DFT results

| Compound | Space group | Theory | V/N [A^3/atom] |
|---|---|---|---|
| Ni3BeH | P4/mmm | DFT-r2SCAN | 8 |
| Zn2Sb3I | C2/c | DFT-HSE06 | 30 |